intermetallic Lu<sub>3</sub>Ir (Pnma), r2SCAN structure, axes c < a < b / HSE06 + Boltzmann transport with a constant mean free path (remark: the same calculation in r2SCAN missed its lab check; the mean Hall coefficient's sign depends on the scattering that is assumed) / ordinary weak-field Hall coefficient at 295 K (negative if electron-like) (field along a) -6.74 ×10⁻¹⁰ m³/C / ordinary weak-field Hall coefficient at 295 K (negative if electron-like) (field along b) 3.44 ×10⁻¹⁰ m³/C / ordinary weak-field Hall coefficient at 295 K (negative if electron-like) (field along c) -3.06 ×10⁻¹⁰ m³/C / ordinary weak-field Hall coefficient at 295 K (negative if electron-like) (averaged over directions) -2.12 ×10⁻¹⁰ m³/C
titanium antimonide TiSb<sub>2</sub> (I4/mcm), r2SCAN structure / r2SCAN + Boltzmann transport with a constant mean free path (remark: this method missed its lab check) / ordinary weak-field Hall coefficient at 295 K (negative if electron-like) (field along a) -77.9 ×10⁻¹⁰ m³/C / ordinary weak-field Hall coefficient at 295 K (negative if electron-like) (field along c) 32.6 ×10⁻¹⁰ m³/C / ordinary weak-field Hall coefficient at 295 K (negative if electron-like) (averaged over directions) -41.1 ×10⁻¹⁰ m³/C
BaTl2 (P63/mmc), r2SCAN structure / r2SCAN with spin–orbit coupling + Boltzmann transport with a constant relaxation time (remark: the same calculation in r2SCAN missed its lab check on Hall coefficients for a constant mean free path; the mean Hall coefficient's sign depends on the scattering that is assumed) / ordinary weak-field Hall coefficient at 295 K (negative if electron-like) (field along a) -95.6 ×10⁻¹⁰ m³/C / ordinary weak-field Hall coefficient at 295 K (negative if electron-like) (field along c) -132 ×10⁻¹⁰ m³/C / ordinary weak-field Hall coefficient at 295 K (negative if electron-like) (averaged over directions) -108 ×10⁻¹⁰ m³/C
NbRh (P2/m), r2SCAN structure, axes b < a < c / r2SCAN + Boltzmann transport with a constant mean free path (remark: this method missed its lab check; the lattice has imaginary phonons at 295 K in one or more functionals) / ordinary weak-field Hall coefficient at 295 K (negative if electron-like) (averaged over directions) 0.567 ×10⁻¹⁰ m³/C
lutetium ruthenium germanide LuRuGe (Pnma), r2SCAN structure, axes b < a < c / PBEsol + Boltzmann transport with a constant mean free path (remark: the same calculation in r2SCAN missed its lab check; so anisotropic that a polycrystal's value can lie far from the mean) / ordinary weak-field Hall coefficient at 295 K (negative if electron-like) (field along a) 3.89 ×10⁻¹⁰ m³/C / ordinary weak-field Hall coefficient at 295 K (negative if electron-like) (field along b) 5.67 ×10⁻¹⁰ m³/C / ordinary weak-field Hall coefficient at 295 K (negative if electron-like) (field along c) 5.09 ×10⁻¹⁰ m³/C / ordinary weak-field Hall coefficient at 295 K (negative if electron-like) (averaged over directions) 4.88 ×10⁻¹⁰ m³/C
hexagonal ZrP (P6<sub>3</sub>/mmc), r2SCAN structure / r2SCAN + Boltzmann transport with a constant relaxation time (remark: this method missed its lab check on Hall coefficients for a constant mean free path) / ordinary weak-field Hall coefficient at 295 K (negative if electron-like) (field along a) -16.4 ×10⁻¹⁰ m³/C / ordinary weak-field Hall coefficient at 295 K (negative if electron-like) (field along c) -5.33 ×10⁻¹⁰ m³/C / ordinary weak-field Hall coefficient at 295 K (negative if electron-like) (averaged over directions) -12.7 ×10⁻¹⁰ m³/C
rhenium carbide Re<sub>2</sub>C (P6<sub>3</sub>/mmc), r2SCAN structure / PBEsol + Boltzmann transport with a constant relaxation time (remark: the same calculation in r2SCAN missed its lab check on Hall coefficients for a constant mean free path; so anisotropic that a polycrystal's value can lie far from the mean) / ordinary weak-field Hall coefficient at 295 K (negative if electron-like) (field along a) 0.779 ×10⁻¹⁰ m³/C / ordinary weak-field Hall coefficient at 295 K (negative if electron-like) (field along c) -2.04 ×10⁻¹⁰ m³/C / ordinary weak-field Hall coefficient at 295 K (negative if electron-like) (averaged over directions) -0.161 ×10⁻¹⁰ m³/C
epsilon-ZrH<sub>2</sub>, r2SCAN structure / LAK + Boltzmann transport with a constant mean free path (remark: the same calculation in r2SCAN missed its lab check) / ordinary weak-field Hall coefficient at 295 K (negative if electron-like) (field along a) -1.44 ×10⁻¹⁰ m³/C / ordinary weak-field Hall coefficient at 295 K (negative if electron-like) (field along c) -8.92 ×10⁻¹⁰ m³/C / ordinary weak-field Hall coefficient at 295 K (negative if electron-like) (averaged over directions) -3.93 ×10⁻¹⁰ m³/C
half-Heusler MgCuSb / RPBE + Boltzmann transport with electron-phonon scattering (remark: the same calculation in r2SCAN missed its lab check on Hall coefficients for a constant mean free path) / ordinary weak-field Hall coefficient at 295 K (negative if electron-like) 5.05 ×10⁻¹⁰ m³/C / phonon-limited Hall mobility at 295 K 24 cm²/(V s)
La3TiBi5 (P63/mcm), r2SCAN structure / LAK + Boltzmann transport with a constant mean free path (remark: the same calculation in r2SCAN missed its lab check; without dispersion, so weakly bound layers or chains may lie too far apart; the mean Hall coefficient's sign depends on the scattering that is assumed; so anisotropic that a polycrystal's value can lie far from the mean) / ordinary weak-field Hall coefficient at 295 K (negative if electron-like) (field along a) 7.31 ×10⁻¹⁰ m³/C / ordinary weak-field Hall coefficient at 295 K (negative if electron-like) (field along c) -25.3 ×10⁻¹⁰ m³/C / ordinary weak-field Hall coefficient at 295 K (negative if electron-like) (averaged over directions) -3.56 ×10⁻¹⁰ m³/C
intermetallic Na<sub>2</sub>CdPb (F-43m), r2SCAN structure / r2SCAN with spin–orbit coupling + Boltzmann transport with a constant mean free path (remark: the same calculation in r2SCAN missed its lab check) / ordinary weak-field Hall coefficient at 295 K (negative if electron-like) -49.9 ×10⁻¹⁰ m³/C
La<sub>2</sub>TeI<sub>2</sub> (R-3m), r2SCAN structure / PBEsol + Boltzmann transport with a constant relaxation time (remark: the same calculation in r2SCAN missed its lab check on Hall coefficients for a constant mean free path; without dispersion, so weakly bound layers or chains may lie too far apart; the mean Hall coefficient's sign depends on the scattering that is assumed; so anisotropic that a polycrystal's value can lie far from the mean; numerically unsure, as it hardly conducts in one direction) / ordinary weak-field Hall coefficient at 295 K (negative if electron-like) (field along a) 7.33 ×10⁻¹⁰ m³/C / ordinary weak-field Hall coefficient at 295 K (negative if electron-like) (field along c) -1.21 ×10⁻¹⁰ m³/C / ordinary weak-field Hall coefficient at 295 K (negative if electron-like) (averaged over directions) 4.49 ×10⁻¹⁰ m³/C
intermetallic Zr<sub>3</sub>Au<sub>2</sub>Al (Fd-3m), r2SCAN structure / HSE06 + Boltzmann transport with a constant relaxation time (remark: the same calculation in r2SCAN missed its lab check on Hall coefficients for a constant mean free path) / ordinary weak-field Hall coefficient at 295 K (negative if electron-like) 17.6 ×10⁻¹⁰ m³/C
SrNiSn3 (I4mm), r2SCAN structure / r2SCAN + Boltzmann transport with a constant relaxation time (remark: this method missed its lab check on Hall coefficients for a constant mean free path; a component's sign depends on the scattering that is assumed) / ordinary weak-field Hall coefficient at 295 K (negative if electron-like) (field along a) 4.59 ×10⁻¹⁰ m³/C / ordinary weak-field Hall coefficient at 295 K (negative if electron-like) (field along c) 4.61 ×10⁻¹⁰ m³/C / ordinary weak-field Hall coefficient at 295 K (negative if electron-like) (averaged over directions) 4.60 ×10⁻¹⁰ m³/C
molybdenum cobalt boride Mo<sub>3</sub>CoB<sub>3</sub> (Cmcm), r2SCAN structure, axes a < b < c / HSE06 + Boltzmann transport with a constant relaxation time (remark: the same calculation in r2SCAN missed its lab check on Hall coefficients for a constant mean free path; a component's sign depends on the scattering that is assumed) / ordinary weak-field Hall coefficient at 295 K (negative if electron-like) (field along a) 6.94 ×10⁻¹⁰ m³/C / ordinary weak-field Hall coefficient at 295 K (negative if electron-like) (field along b) -1.48 ×10⁻¹⁰ m³/C / ordinary weak-field Hall coefficient at 295 K (negative if electron-like) (field along c) -7.28 ×10⁻¹⁰ m³/C / ordinary weak-field Hall coefficient at 295 K (negative if electron-like) (averaged over directions) -0.606 ×10⁻¹⁰ m³/C
molybdenum nickel phosphide MoNiP (P-62m), r2SCAN structure / PBEsol + Boltzmann transport with a constant mean free path (remark: the same calculation in r2SCAN missed its lab check) / ordinary weak-field Hall coefficient at 295 K (negative if electron-like) (field along a) -4.92 ×10⁻¹⁰ m³/C / ordinary weak-field Hall coefficient at 295 K (negative if electron-like) (field along c) -5.90 ×10⁻¹⁰ m³/C / ordinary weak-field Hall coefficient at 295 K (negative if electron-like) (averaged over directions) -5.25 ×10⁻¹⁰ m³/C
intermetallic BaPt<sub>2</sub>Cd<sub>4</sub> (P4<sub>2</sub>/mnm), r2SCAN structure / r2SCAN + Boltzmann transport with a constant mean free path (remark: this method missed its lab check; the bands' parts of the mean Hall coefficient nearly cancel, so unequal scattering could change even its sign) / ordinary weak-field Hall coefficient at 295 K (negative if electron-like) (field along a) 0.919 ×10⁻¹⁰ m³/C / ordinary weak-field Hall coefficient at 295 K (negative if electron-like) (field along c) 0.278 ×10⁻¹⁰ m³/C / ordinary weak-field Hall coefficient at 295 K (negative if electron-like) (averaged over directions) 0.706 ×10⁻¹⁰ m³/C
ZrCuSi (Pnma), r2SCAN structure, axes b < a < c / HSE06 + Boltzmann transport with a constant relaxation time (remark: the same calculation in r2SCAN missed its lab check on Hall coefficients for a constant mean free path) / ordinary weak-field Hall coefficient at 295 K (negative if electron-like) (field along a) 4.32 ×10⁻¹⁰ m³/C / ordinary weak-field Hall coefficient at 295 K (negative if electron-like) (field along b) 4.50 ×10⁻¹⁰ m³/C / ordinary weak-field Hall coefficient at 295 K (negative if electron-like) (field along c) 3.11 ×10⁻¹⁰ m³/C / ordinary weak-field Hall coefficient at 295 K (negative if electron-like) (averaged over directions) 3.98 ×10⁻¹⁰ m³/C
intermetallic LaHg<sub>3</sub> (P6<sub>3</sub>/mmc), r2SCAN structure / LAK + Boltzmann transport with a constant relaxation time (remark: the same calculation in r2SCAN missed its lab check on Hall coefficients for a constant mean free path; the mean Hall coefficient's sign depends on the scattering that is assumed) / ordinary weak-field Hall coefficient at 295 K (negative if electron-like) (field along a) -1.24 ×10⁻¹⁰ m³/C / ordinary weak-field Hall coefficient at 295 K (negative if electron-like) (field along c) -1.07 ×10⁻¹⁰ m³/C / ordinary weak-field Hall coefficient at 295 K (negative if electron-like) (averaged over directions) -1.18 ×10⁻¹⁰ m³/C
Pd15P2 (R-3), r2SCAN structure / r2SCAN with spin–orbit coupling + Boltzmann transport with a constant mean free path (remark: the same calculation in r2SCAN missed its lab check; the mean Hall coefficient's sign depends on the scattering that is assumed) / ordinary weak-field Hall coefficient at 295 K (negative if electron-like) (field along a) 0.617 ×10⁻¹⁰ m³/C / ordinary weak-field Hall coefficient at 295 K (negative if electron-like) (field along c) -1.49 ×10⁻¹⁰ m³/C / ordinary weak-field Hall coefficient at 295 K (negative if electron-like) (averaged over directions) -0.086 ×10⁻¹⁰ m³/C
Ca2Cu6P5 (I4/mmm), r2SCAN structure / r2SCAN + Boltzmann transport with a constant relaxation time (remark: this method missed its lab check on Hall coefficients for a constant mean free path) / ordinary weak-field Hall coefficient at 295 K (negative if electron-like) (field along a) 5.67 ×10⁻¹⁰ m³/C / ordinary weak-field Hall coefficient at 295 K (negative if electron-like) (field along c) 1.37 ×10⁻¹⁰ m³/C / ordinary weak-field Hall coefficient at 295 K (negative if electron-like) (averaged over directions) 4.23 ×10⁻¹⁰ m³/C
CaCu5-type LaCu<sub>5</sub>, r2SCAN structure / LAK + Boltzmann transport with a constant mean free path (remark: the same calculation in r2SCAN missed its lab check; a component's sign depends on the scattering that is assumed; so anisotropic that a polycrystal's value can lie far from the mean) / ordinary weak-field Hall coefficient at 295 K (negative if electron-like) (field along a) -0.677 ×10⁻¹⁰ m³/C / ordinary weak-field Hall coefficient at 295 K (negative if electron-like) (field along c) -7.56 ×10⁻¹⁰ m³/C / ordinary weak-field Hall coefficient at 295 K (negative if electron-like) (averaged over directions) -2.97 ×10⁻¹⁰ m³/C
Lu2Ni2Al (Immm), r2SCAN structure, axes a < b < c / r2SCAN + Boltzmann transport with a constant mean free path (remark: this method missed its lab check; the bands' parts of the mean Hall coefficient nearly cancel, so unequal scattering could change even its sign; so anisotropic that a polycrystal's value can lie far from the mean) / ordinary weak-field Hall coefficient at 295 K (negative if electron-like) (field along a) -3.81 ×10⁻¹⁰ m³/C / ordinary weak-field Hall coefficient at 295 K (negative if electron-like) (field along b) 2.65 ×10⁻¹⁰ m³/C / ordinary weak-field Hall coefficient at 295 K (negative if electron-like) (field along c) 1.88 ×10⁻¹⁰ m³/C / ordinary weak-field Hall coefficient at 295 K (negative if electron-like) (averaged over directions) 0.240 ×10⁻¹⁰ m³/C
yttrium germanide Y<sub>5</sub>Ge<sub>3</sub> (P6<sub>3</sub>/mcm), r2SCAN structure / r2SCAN + Boltzmann transport with a constant mean free path (remark: this method missed its lab check) / ordinary weak-field Hall coefficient at 295 K (negative if electron-like) (field along a) -13.8 ×10⁻¹⁰ m³/C / ordinary weak-field Hall coefficient at 295 K (negative if electron-like) (field along c) -22.0 ×10⁻¹⁰ m³/C / ordinary weak-field Hall coefficient at 295 K (negative if electron-like) (averaged over directions) -16.5 ×10⁻¹⁰ m³/C